[r²SCAN+U+rVV10] Ag2MnTeO6 [P6322]: B0 = 124 GPa
[DFT (r2SCAN)] CaRuO4 [Pbcn]: B0 = 86 GPa
[r²SCAN+rVV10] Ge2AsTe3 [Immm]: B0 = 60 GPa
[DFT (r2SCAN)] La4Si4O13 [P-1]: B0 = 101 GPa
[DFT (r2SCAN)] RhCu3H [Imma]: B0 = 178 GPa
[r²SCAN+rVV10] K3TaTe4 [Pmn21]: B0 = 14 GPa
[DFT (r2SCAN)] Hf3Ti3C2N3 [P21/m]: B0 = 223 GPa
[r²SCAN+U] Fe2GaV3O12 [P-1]: B0 = 99 GPa
[r²SCAN+rVV10] Zr6VBr11 [P-1]: B0 = 23 GPa
[DFT (r2SCAN)] Mo2AlC [P-6m2]: B0 = 218 GPa
[DFT (r2SCAN)] Ti2V2Mo6ZnGe3C8 [Aem2]: B0 = 239 GPa
[DFT (r2SCAN)] Li2ZnF4 [Cmmm]: B0 = 49 GPa
[DFT (r2SCAN)] Ir3Be2Si [P-3m1]: B0 = 284 GPa
[DFT (r2SCAN)] Ba2PdAu2 [Cmcm]: B0 = 43 GPa
[r²SCAN+rVV10] Sc3SbTe3 [I4132]: B0 = 49 GPa
[DFT (r2SCAN)] LiAu5 [P6/mmm]: B0 = 104 GPa
[r²SCAN+rVV10] zinc orthosilicate [R-3]: B0 = 139 GPa
[DFT-PBEsol] Ir4CuB3 [I4/mcm]: B0 = 284 GPa
[DFT (r2SCAN)] Er3Ru2Ge3 [Cmcm]: B0 = 116 GPa
[DFT (r2SCAN)] GdRhO3 [Pnma]: B0 = 205 GPa
[DFT (r2SCAN)] Ti4Pt4AlGe3 [P-43m]: B0 = 163 GPa
[r²SCAN+rVV10] Sm3AlO6 [R-3]: B0 = 159 GPa
[DFT (r2SCAN)] Fe4Ir3Al [Pmmm]: B0 = 235 GPa
[DFT (r2SCAN)] Al4Nb3O14 [P-1]: B0 = 188 GPa
[DFT (r2SCAN)] rhombohedral lanthanum oxide fluoride: B0 = 119 GPa
[r²SCAN+rVV10] Yb6Ga2As2Se5 [R-3m]: B0 = 61 GPa
[DFT (r2SCAN)] CsSbO3 [R-3]: B0 = 30 GPa
[r²SCAN+U] Tl2WO6 [P321]: B0 = 126 GPa
[r²SCAN+rVV10] Li3Ca2AlAs2Se2 [P2/m]: B0 = 50 GPa
[DFT-PBEsol] sodium niobium oxide [P-1]: B0 = 45 GPa; vs lab value: NaNbO3 (Pbcm): bulk modulus = 157.5 GPa (298 K)
[r²SCAN+rVV10] PNF2 [Cmc21]: B0 = 18 GPa
[r²SCAN+rVV10] CaMgCl4 [I41/a]: B0 = 42 GPa